## PuNaBr6 (#148)
HSE06 results
theoretical electronic band gap: 1.42 eV

## C3H8NO6PZn (P21/c)
HSE06 results
theoretical electronic band gap: 6.78 eV